Calculated properties

compound; space group; case; method; remark; result
a-InGaZnO (In:Ga:Zn = 2:3:1); -; "Ga atom (neighbours O at 1.81, 1.83, 1.87 and 1.88 Å; nearest metal In at 2.93 Å; 3.88 Å from the defect) at interstitial H (charge +1; as a hydroxyl; nearest metals Ga at 2.3 Å, Ga at 2.6 Å, In at 2.6 Å, In at 3.0 Å and Ga at 3.0 Å)"; HSE06 ΔSCF on r2SCAN geometries; "not checked against measurements; a learned potential made the glass; without the cell's charged background, about 0.2 eV higher per unit of positive charge"; ΔE_B(Ga 2p) with respect to the pristine-film Ga average -0.05 eV
c-BN; -; nitrogen antisite on the boron site (N_B), total spin moment of 1 μB in the +1 charge state and 0 μB in the 0 charge state; r²SCAN; such values missed their lab check; "emission linewidth at 0 K for electron capture by the +1 charge state 0.68 eV; 0 K emission peak width (FWHM) for capture of a VBM hole by the 0 charge state 0.69 eV"
Al3Sc; Pm-3m; K migration by the vacancy mechanism, on Al's site, paired with a vacancy of Al; optB86b-vdW on r2SCAN geometries; not checked against measurements; solute–vacancy binding enthalpy at 0 K (positive when the pair is bound) 0.88 eV
short-circuited Ru(0001)/wurtzite Al0.67Sc0.33N(0001)/Ru(0001) capacitor; -; 8 cation planes thick, ordered alloy with zigzag chains of the rarer cation, hcp Ru strained to fit the film, abrupt single-domain model, with 1 N added for each outermost cation at its top interface, polarized toward the top interface, planes counted from the interface that the polarization points away from; r2SCAN+rVV10; not checked against measurements; "average atoms-in-molecules (AIM) charge per cation in cation layer 7 2.23 e; average atoms-in-molecules (AIM) charge per cation in cation layer 8 2.24 e"
gaseous Hf(MeCp)2; -; name: bis(methylcyclopentadienyl)hafnium; G0W0@ωB97X-D3(BJ)//ωB97X-D3(BJ); "not checked against measurements; a ground state's spin is unsure"; "electron binding energy of occupied level 13, numbered downward from the highest with degenerate levels taken together 14.5 eV; electron binding energy of occupied level 14, numbered downward from the highest with degenerate levels taken together 14.5 eV; electron binding energy of occupied level 15, numbered downward from the highest with degenerate levels taken together 16.6 eV; electron binding energy of occupied level 16, numbered downward from the highest with degenerate levels taken together 17.5 eV; electron binding energy of occupied level 17, numbered downward from the highest with degenerate levels taken together 17.9 eV; electron binding energy of occupied level 18, numbered downward from the highest with degenerate levels taken together 21.2 eV"
the gas-phase dissociation Sn(dmae)2 → Sn(dmae) + dmae; -; dmae: 2-dimethylaminoethoxo; PBE0-D3(BJ)//ωB97X-D3(BJ); not checked against measurements; bond cleavage energy at 0 K 3.74 eV
gaseous AlOBr; -; name: bromooxoaluminium; binary-encounter-Bethe (BEB) theory on G0W0 levels//ωB97X-D3(BJ); not checked against measurements; "electron-impact total ionization cross section (TICS) at 100 eV 8.35 Å²; electron-impact total ionization cross section (TICS) at 200 eV 6.48 Å²; electron-impact total ionization cross section (TICS) at 500 eV 3.74 Å²; electron-impact total ionization cross section (TICS) at 1000 eV 2.25 Å²"
a-InGaZnO (In:Ga:Zn = 1:1:2); -; In atom (bonded to 4 O at 2.02 to 2.14 Å), defect-free, melt-quenched sample 7; HSE06 on r2SCAN geometries; "such values missed their lab check, which had only other elements; a learned potential made the glass"; ¹¹⁵In quadrupolar coupling constant C_Q 237 MHz